First-principles data

hydroxylated m-ZrO2(-111) with 4.5 × 10¹⁴ bridging OH/cm², reaction butanal → C4H7O* + H* (as an enolate), in-plane cell area 1.33 nm² by r2SCAN+rVV10 (remark: not checked against measurements) => ΔE_rxn (separated reactants → adsorbed products) -0.94 eV
a-SiO2 (4.1 OH/nm²), reaction C2H5O* + H* → EtOH at a full inhibitor layer of ethanol (bound by EtOH + OH* → C2H5O* + H2O; 3.4 per nm²), in-plane cell area 1.45 nm² by transition-state theory on ωB97M-V//r2SCAN+rVV10 (remark: r2SCAN+rVV10 missed its lab check on layers' densities and losses; a lower path may exist; one patch of a glass that a learned potential made; the adsorbed product is no minimum; the loss may only thin the layer; the products lie above the transition state; the slab has a lower form) => log₁₀ of the net reaction rate per surface site (s⁻¹) at 150 °C, side reactions ignored -8.3, log₁₀ of the net reaction rate per surface site (s⁻¹) at 250 °C, side reactions ignored -3.6, log₁₀ of the net reaction rate per surface site (s⁻¹) at 350 °C, side reactions ignored -0.7, log₁₀ of the net reaction rate per surface site (s⁻¹) at 450 °C, side reactions ignored 1.2
amorphous In-Zn-O with In:Zn = 5:1, In atom (bonded to 5 O and 1 H; to 6 O without the defect; 1.99 Å from the defect) at an O vacancy holding one H (charge +1; as H on metal; the missing O was bonded to 4 In and 1 Zn; nearest metals Zn at 1.9 Å, In at 2.4 Å, In at 2.6 Å, In at 2.8 Å and In at 2.8 Å) by r2SCAN (remark: not checked against measurements; a learned potential made the glass; without the cell's charged background, about 0.2 eV higher per unit of positive charge; with the core hole its sign may differ) => initial-state contribution to the In 1s binding energy shift from the average over In atoms in the defect-free film 0.22 eV, In 1s BE shift (initial state only, same atom, defective minus pristine) 0.32 eV
Ta in place of one Si atom 2.5 Å below the Si-terminated tetragonal WSi2(112) surface by rev-vdW-DF2 (remark: this method missed its lab check on pure metals) => substitution energy of Ta for Si relative to bulk Ta and bulk Si 1.23 eV, E_segr from a like site at 4.4 Å depth to this site (negative if exothermic) -0.29 eV
Br-substituted 2H-MoSe2 (P63/mmc, 6.25% of the Se sublattice, 2.0×10²¹ dopants/cm³), periodically doped bulk layered solid, neutral dopants, cell held at the pristine r2SCAN+rVV10 size and shape, no spin-orbit interaction by TASK on r2SCAN+rVV10 geometries (remark: not checked against measurements; its carriers are neither clearly free nor bound) => calculated mean in-gap impurity-band position ⟨EIB⟩ − E_VBM (majority spin) 1.01 eV, calculated lower edge of the majority-spin in-gap impurity band relative to the VBM 0.65 eV, calculated top of the majority-spin in-gap impurity band relative to the VBM 1.41 eV, fractional occupation of the majority-spin impurity band in the band gap 82 %, percentage bromine character of the dopant-induced in-gap band in the majority spin channel 7 %, contribution from the neighbours of Br to the impurity band in the band gap (majority spin) 79 %
a-InGaZnO (In:Ga:Zn = 3:1:1), random atom, pristine structure by HSE06 ΔSCF on r2SCAN geometries (remark: not checked against measurements; a learned potential made the glass) => site-averaged O 1s CLS (32 sites, site BE minus mean O BE in the defect-free film) 0.01 eV, O 1s binding energy minus its mean over O atoms in the defect-free film, lowest of 32 sites -0.76 eV, O 1s core-level shift (CLS) from the mean O 1s BE of the defect-free film, maximum across 32 sites 0.98 eV, site-to-site variation (1σ) in the O 1s core-level shift across 32 sites 0.41 eV, relative O 1s binding energy (O mean in the defect-free film set to zero), mean across the 8 sites with 2 In + 1 Ga coordination -0.04 eV, O 1s BE shift vs. the defect-free film's O mean (average of the 3 sites with 2 In, 1 Ga, and 1 Zn nearest neighbors) 0.27 eV
the reaction RhH* + H* → Rh* + H2* on Si-terminated MnP-type RhSi(011) (axes b < a < c) by RPBE//rev-vdW-DF2 (remark: this method puts whole depositions too far uphill) => reaction energy for separately adsorbed reactants and products 0.53 eV
amorphous In-Ga-O with In:Ga = 2:1, Ga atom (bonded to 5 O; 3.81 Å from the defect) at an O vacancy holding one H (charge +1; as H on metal; the missing O was bonded to 2 In and 1 Ga; nearest metals Ga at 1.9 Å, In at 2.0 Å, In at 2.1 Å, Ga at 3.4 Å and In at 3.6 Å) by r2SCAN (remark: such values missed their lab check; a learned potential made the glass) => ⁷¹Ga NMR quadrupolar coupling parameter C_Q 18.4 MHz, electric-field-gradient (EFG) asymmetry η 0.35
single gas-phase pair of neutral Y and Cd atoms, Y → Cd (at rest), vs. E_lab, classical scattering on the repulsive part of V(r), lowest state found by scalar-relativistic r2SCAN (remark: not checked against measurements) => nuclear stopping cross section per target atom at a projectile energy of 179 eV 447 eV Å², nuclear stopping cross section per target atom at a projectile energy of 537 eV 839 eV Å², nuclear stopping cross section per target atom at a projectile energy of 1791 eV 1590 eV Å², nuclear stopping cross section per target atom at a projectile energy of 5373 eV 2530 eV Å²
diamond-cubic germanium, Al_{i} migration, path: the lowest for long-range travel, charge +1 by PBEsol (remark: the same calculation in r2SCAN missed its lab check) => volume of migration, defined as +∂Em/∂p 6.5 Å3, slope of migration energy vs. tensile biaxial strain in the (001) plane -32 meV/%, smallest signed change in migration barrier per unit tensile strain over all orientations, uniaxial stress along [110] -37 meV/%, highest change in migration barrier per unit tensile strain over all orientations, uniaxial stress along [110] 6 meV/%
monoclinic IGZO (space group P2/m, No. 10), nitrogen replacing oxygen paired with lithium replacing zinc, Ga and Zn ordered in rows, charge +3, spin 1/2, on the O site with 2 Ga and 2 Zn at a mean 1.99 Å, about C1 symmetry, nucleus: In with 6 O at 2.08 to 2.24 Å, 3.05 Å from the atom with the most spin by HSE06 (remark: the isotropic part lacks core polarization) => A(¹¹⁵In) principal value (smallest in magnitude) 33.5 MHz, indium-115 hyperfine tensor eigenvalue with the second-largest absolute value 34.1 MHz, principal ¹¹⁵In hyperfine coupling constant of largest magnitude 45.5 MHz
an SnS-type monolayer of SnSe, in a form with no polar shift, on the polar form's lattice by PBEsol (remark: not checked against measurements; it has no polar well) => E − E_polar 0.00 meV per 4-atom cell